compound; case; functional; remark; calculated gap of the thin slab with its surface states (after the step, with any gaseous product gone) [eV]
α-cristobalite SiO2(101) with 4.9 single silanols per nm²; reaction O-H* + BCl3 + NMe3 → O-BCl2* + NMe3·HCl (first ligand exchange), 1.63 nm² cell; r2SCAN+rVV10; other bonds change too; 6.56